Compound	Theory	Nearest-neighbour Si_ads–Ir_surf distance [angstrom]	Nearest-neighbour Cl_ads–Ir_surf distance [angstrom]	d(C–H) in the adsorbate [angstrom]	d(C–Si) in the adsorbate [angstrom]	Maximum Si-Cl bond length within the adsorbate [angstrom]
SiCl2CH3(ads) on Ir(111)	rev-vdW-DF2	2.30	2.49	1.10	1.87	2.23